First-principles data

| crystal | symmetry | case | theory | remark | result |
|---|---|---|---|---|---|
| gaseous Al(acac) | - | name: (acetylacetonato)aluminium | G0W0@ωB97X-D3(BJ)//ωB97X-D3(BJ) | not checked against measurements | binding energy of occupied level 2, counted from the highest, with levels of like energy grouped 9.5 eV; binding energy of occupied level 3, counted from the highest, with levels of like energy grouped 10.6 eV; binding energy of occupied level 4, counted from the highest, with levels of like energy grouped 12.2 eV; binding energy of occupied level 5, counted from the highest, with levels of like energy grouped 12.9 eV; binding energy of occupied level 6, counted from the highest, with levels of like energy grouped 13.7 eV; binding energy of occupied level 7, counted from the highest, with levels of like energy grouped 14.2 eV |
| inward diffusion of F at the Ru/Si-terminated CsCl-type RuSi(110) surface | - | 1.4 F atoms/nm², from its most stable site up to 2.15 Å deep to that 2.15 to 4.3 Å deep | BEEF-vdW + harmonic transition-state theory on rescaled rev-vdW-DF2 geometries and vibrations | not checked against measurements; the shallow and deep sites lie at nearly one depth; a host atom moved far off its site; metastable, as a structure with a displaced host atom lies lower; rough, as the saddle is mainly a motion of other atoms | log10 of the rate coefficient in 1/s at 200 °C 12.7; log10 of the rate coefficient in 1/s at 300 °C 12.7; log10 of the rate coefficient in 1/s at 400 °C 12.7 |
| the reaction SiH3N(CH3)2* → N(CH3)2* + SiH3* on Si-terminated CoSi2(111) precovered with 4.0 (Cp) per nm² | - | 1.49 nm² cell | rev-vdW-DF2 | the layer has a lower arrangement that the search missed; the barrier may be too high, as the path starts above the reactants' lowest state; the barrier may be too low, as DFT didn't follow the whole path | stretched N-Si bond length in the TS geometry (bond breaking) 2.54 Å; transition-state imaginary-mode wavenumber with immobile slab atoms, sign dropped 151 1/cm; net adsorbate charge at the transition state from Bader analysis 0.04 e; ZPE correction to Ea,fwd -0.09 eV |
| initially bare bixbyite Y₂O₃(111) surface after replacement of 4.6 O/nm² with Br (2 Br per O replaced) | - | surface unit cell of 1.94 nm² | r²SCAN+rVV10 | a rebuilt layer, which a real surface needn't reach | mean Bader charge of added Br bonded to 3 Y -0.72 e; mean Br-Y bond length for added Br bonded to 3 Y 2.931 Å |
| the gas-phase dissociative electron attachment e⁻ + SeH(NEt2) → SeH⁻ + NEt2 | - | - | ωB97M-V//ωB97X-D3(BJ) | not checked against measurements | thermodynamic threshold (T = 0 K) -0.13 eV |
| bare InP(110) | - | etch step (*P)2(*PBr)InBr → the surface without it + InBr(g) (InBr leaving; once the site has reacted with 1 Br2), 1.47 nm² cell | HSE06-D3(BJ)//r²SCAN+rVV10 | not checked against measurements | net reaction energy after product desorption 3.15 eV |
| hydroxylated (101) face of α-cristobalite SiO₂ with 4.9 OH nm⁻² present as single silanols | - | band of the O-C stretch of CH2 bonded to C and O (mixed with the bend of OH bonded to Si; the higher in wavenumber of 2 such; one mode per cell) at the reacting site after the step O-HfCl3* + glycol → O-HfCl2(OCH2CH2OH)* + HCl (earlier: HfCl4 binds at O-H and loses Cl as HCl), 1.6 nm² supercell | DFT-PBEsol | not checked against measurements; another conformer than in r2SCAN+rVV10; the product may have lower forms; rough, from few k-points | in-plane IR intensity per cell (x + y) 92 km/mol |
| uncharged 180° wall between polar domains in NbOI₂-structured monolayer TiOCl₂ | - | started between two chains, two walls per 4 cells | r²SCAN+rVV10 | not checked against measurements; the wall may be at a saddle, and functionals differ widely | domain wall energy (negative if stripe domains are favored) -0.43 meV/Å; maximum-slope wall width between rows 3.5 Å; polar displacement ratio u_max/u0 (peak between walls over uniform layer) 1 |
| formation of the CO⁺/Cr(C₆H₆)(CO)⁻ ion pair in electron collisions with free Cr(C₆H₆)(CO)₂ molecules | - | - | r²SCAN-D4//ωB97X-D3(BJ) | not checked against measurements; a ground state's spin is unsure | thermodynamic threshold (T = 0 K) 15.40 eV |
| pristine Ag(111) | - | ordered monolayer of the thiol C11H24OS (R-SH → RS* + ½ H2, R = 11-hydroxyundecyl), areal density 5.56 nm⁻², 2-molecule supercell | optB88-vdW on rev-vdW-DF2 geometries | not checked against measurements; noisy by about 0.05 eV | Φ_bare 4.79 eV |
| Si0.5Ge0.5(100)-(2×1), with one H on each dimer atom | - | etch step (*Ge)(*Si)GeF2 + HF(g) + H2O(g) → (*Si)GeF3 + *GeH + H2O(g) (HF breaking the Ge-Ge back bond, with H2O as the proton's relay; once the site has reacted with 1 HF), at the Ge that starts bonded to F at 1.75, F at 1.77, Si at 2.39 and Ge at 2.42 Å, whose 2.42 Å bond breaks, 1.22 nm² cell | r²SCAN+rVV10 | its k-points omit Γ, so the gap may be too wide; one random arrangement of the alloy | slab HOMO energy vs. vacuum before the reaction step -5.43 eV; slab LUMO energy vs. vacuum before the reaction step -3.69 eV; slab HOMO energy vs. vacuum after reaction, with any gas-phase product removed -5.65 eV |
| 4H-carborundum | - | chlorine replacing carbon complexed with interstitial nitrogen (Cl_C–Nᵢ), 4H polytype, charge -1, spin 1/2, on the hexagonal site of C, about Cs symmetry, nucleus: Si with 4 C at 1.84 to 1.90 Å and 1 Si at 2.51 Å, 2.51 Å from the atom with the most spin, mean of 2 alike | hybrid DFT (HSE06) | rough, as it's sensitive to the k-mesh; the isotropic part lacks core polarization | smallest-magnitude principal value of the ²⁹Si hyperfine tensor -26.8 MHz; intermediate-magnitude principal value of the ²⁹Si hyperfine tensor -27.0 MHz; largest-magnitude principal component of A(²⁹Si) -30.6 MHz |
| alpha-Al2O3 | R-3c | Zn on Al's site next to a vacancy of O, charge 0, spin 1/2, about C1 symmetry, nucleus: O with 3 Al at 1.80 to 1.94 Å and 1 Zn at 2.17 Å, 2.17 Å from the atom with the most spin | r²SCAN on HSE06 geometries | the sign means little, as η is near 1 | electric quadrupole interaction constant eQV_zz/h of O-17 2.61 MHz |
| β-Ga2O3 | C2/m | Sn on Ga's site next to a vacancy of Ga, charge -1, spin 1/2, on the Ga site with 4 O at a mean 1.84 Å and the Ga site with 4 O at a mean 1.84 Å, about Cs symmetry, nucleus: Ga with 4 O at 1.83 to 1.86 Å, 4.28 Å from the atom with the most spin | DD-PBE0 on HSE06 geometries | this charge is never the stable one | nuclear quadrupole coupling constant (NQCC) of gallium-69 15.5 MHz; N↑ − N↓ in the atom's Voronoi cell 0.000 electrons |
| ZnInGaO4 | R3m | Zr on Zn's site, ordered model, charge +2, no free-carrier scattering, 1e20 defects/cm³ | PBEsol (partly with r²SCAN force constants) + T-matrix and Boltzmann transport | the same calculation in r2SCAN missed its lab check on dopants that give free carriers; the real, disordered material conducts heat much less well | average mass-only phonon-defect scattering rate at 1.5 THz 0.12 ns⁻¹ |
| magnesia | - | nitrogen replacing oxygen complexed with an oxygen-site vacancy (N_O–V_O), charge 0, spin 1/2, about C2v symmetry, nucleus: Mg with 5 O at 2.02 to 2.10 Å, 3.12 Å from the atom with the most spin, mean of 2 alike | DD-PBE0 on HSE06 geometries | - | ²⁵Mg quadrupolar coupling constant CQ 6.18 MHz; N↑ − N↓ in the atom's Voronoi cell 0.126 electrons |
| amorphous In-Ga-Zn oxide (In:Ga:Zn = 3:2:1) | - | O atom (bonded to 2 In, 1 Ga and 1 Zn at 1.87 to 2.20 Å), defect-free, quenched sample 8 | r²SCAN with semicore states | such values missed their lab check; a learned potential made the glass | NQCC C_Q for ¹⁷O -2.77 MHz |
| gallium(III) phosphide | - | interstitial aluminum (Alᵢ), charge state +1 | HSE06 (partly with r²SCAN force constants) + T-matrix | not checked against measurements; the defect's scattering is probably a little low; a charged defect's resonance can depend on the cell's size | lowest resonant phonon-scattering frequency, sharp or broad, from the scattering phase shifts 2.0 THz |
| germanium | - | substitutional nitrogen impurity complexed with interstitial oxygen (N_Ge–Oᵢ), at the measured lattice, charge 0, spin 1/2, about C1 symmetry, nucleus: O with 2 Ge at 1.77 to 1.80 Å, part of the defect, 3.48 Å from the atom with the most spin | DD-PBE0 on HSE06 geometries | - | electric quadrupole interaction constant eQV_zz/h of O-17 -6.55 MHz; N↑ − N↓ in the atom's Voronoi cell 0.008 electrons |
| H_i near the nitrided SiO₂/4H-SiC(11-20) interface | - | d = 2.1 Å from interface 1 into a-SiO₂, bonding: 1 N (q = +1), 1 Si (q = -1) | TASK | one site in one model; a metastable level in HSE06; its rebonding leaves an atom further out short of a bond; the same calculation in HSE06 missed its lab check | position of the 0/-1 charge transition level relative to the valence-band maximum of 4H-SiC 1.53 eV |
| tetragonal SrTiO3 | I4/mcm | Rh on Ti's site, charge +1, spin 1, about C1 symmetry, nucleus: Rh with 6 O at 1.86 to 1.99 Å, part of the defect and with the most spin | DD-PBE0 on HSE06 geometries | transition-metal guests' couplings missed their lab check; some of the distortion may be the host's own; the orbital term is left out, and may be large | isotropic ¹⁰³Rh hyperfine coupling a 34.4 MHz; anisotropic ¹⁰³Rh hyperfine constant b (A∥ = a + 2b) -10.3 MHz |
| a single Mo adatom on Ta(110) with Mn in a quarter of its top layer | - | - | DFT-PBEsol | the same calculation in r2SCAN+rVV10 missed its lab check on metal adatoms; the clean slab's structure differs between functionals; the added element's arrangement is assumed | ΔE_ads from the free atom (negative = exothermic) -6.469 eV |
| wurtzite ZnS with Mg on 41.7% of the cation sites | - | stress-free, one quasi-random Zn28Mg20S48 cell | DFT (r2SCAN) | not checked against measurements | electromechanical coupling factor kt² 1.6 % |
| cubic scandium(III) oxide | Ia-3 | zirconium replacing scandium complexed with an oxygen-site vacancy (Zr_Sc–V_O), charge +1, on the Sc site with 6 O at 2.08 to 2.16 Å, atom: Sc with 5 O at 2.06 to 2.14 Å, 2.1 Å from the defect | DFT (r2SCAN) | - | ground-state Bader charge of Sc 1.94 e; shift in the QTAIM atomic charge of Sc from its value in the defect-free crystal -0.13 e |
| Br-modified hydroxylated m-HfO₂(-111) (2.3 terminal + 2.3 bridging OH/nm², 0.8 OH/nm² replaced by Br) | - | recoil ejection of Hf from the surface, Hf kicked along the outward surface normal, bonded by 6 Hf-O and 1 Hf-Br bonds, 2.12 Å beneath the topmost atom, 1.31 nm² supercell, T = 0 K | DFT (r2SCAN) | not checked against measurements | energy cost of removing a neutral hafnium atom with all atomic positions fixed 24.80 eV |
| cleavage of Al(CH₃)₂BrCl* into Al(CH₃)₂Br* + Cl* on a D0₂₃ ZrAl₃(110) slab terminated by Al | - | - | harmonic transition-state theory on optB88-vdW//rev-vdW-DF2 | the same calculation in rev-vdW-DF2 missed its lab check on barriers | log10 of the forward rate constant in s⁻¹ at 200 °C 7.3; log10 of the forward rate constant in s⁻¹ at 300 °C 8.2; log10 of the forward rate constant in s⁻¹ at 400 °C 8.9; log10(k_rev/s⁻¹) at 300 °C, per site at unit coverages 6.3 |
| (2×2)-O_hcp/Ru(0001) at θ_O = 0.25 | - | O atom (in CH3O; bonded to C, and to 3 Ru of the surface) of the adsorbed product of the step MeOH → OMe* + H* (MeOH dissociates at a bond to H), surface coverage 0.99 nm⁻² | PBEsol ΔSCF on r²SCAN+rVV10 geometries | not checked against measurements; the product may have lower forms | core-level O 1s binding-energy shift (relative to O bonded to H and C in gaseous MeOH, after adding the adsorbate-free surface's work function) -2.22 eV |
| dissociation of adsorbed HCOOH to adsorbed COOH and H on Mo(110) with 2.3 preadsorbed acetylacetonate ligands per nm² | - | 1.75 nm² cell, acac: acetylacetonate | RPBE//rev-vdW-DF2 | the layer has a lower arrangement that the search missed; the saddle is mainly another motion than the bond's breaking; the reactant is unbound in this method, so this means little | barrier height from the adsorbed reactant to the transition state 0.01 eV |
| HfO₂ (polar orthorhombic Pca2₁) doped with Sc on 6.25% of the cation sublattice and charge-balanced by vacancies on 1.56% of O sites | - | (001)-oriented film at 0% epitaxial strain, biaxial, one Hf₃₀Sc₂O₆₃ special quasirandom structure, uniform switching through the t-phase | DFT-PBEsol | the same calculation in r2SCAN+rVV10 missed its lab check; real films switch at far lower fields | intrinsic coercive field from the maximum slope of the switching path, forward 15.2 MV/cm; intrinsic switching field from the maximum slope of the energy path, backward 14.5 MV/cm |
| adatom of hydrogen on the (0001)-oriented titanium surface | - | hydrogen in the energetically favored site, area density 1.9 nm⁻² | rev-vdW-DF2 | this method missed its lab check on pure metals; magnetic, but relaxed without spin | dissociative adsorption energy of gaseous H₂ per H atom (negative for exothermic adsorption) -1.08 eV |
| antimony tritelluride | - | Te primary knock-on atom (PKA), tetradymite structure, 6 bonded Sb neighbours, 140-atom simulation cell, 0 K, lattice from r2SCAN+rVV10, PKA velocity along [0.07 -1 0.93 0.13], misaligned 47° from the nearest bond direction, straight-line closest approach 1.9 Å to the Te atom 4.0 Å downstream, single MD trajectory after a 13.1 eV recoil | r²SCAN molecular dynamics | - | number of antimony vacancies remaining 0.00; number of tellurium vacancies remaining 1; number of surviving interstitials, off-site atoms and antisites 3; N_repl (same-species replacements) 0.00; final PKA displacement 3.4 Å |
| bilayer of boron phosphide on MoSSe (S-Mo-Se from the bottom) sliding from AbA Ba to AbA Cb stacking | - | sites labeled bottom to top, uppercase for anions and lowercase for cations, strained to the same lattice parameter | r²SCAN+rVV10 | not checked against measurements | interlayer binding energy (in AbA Cb stacking) 19.79 meV/Å²; sliding barrier (out of AbA Cb stacking) 21.85 meV per unit cell; sliding barrier per area (out of AbA Cb stacking) 2.441 meV/Å²; sliding barrier (out of AbA Ba stacking) 0.50 meV per unit cell; peak interlayer shear stress (out of AbA Cb stacking) 453 MPa |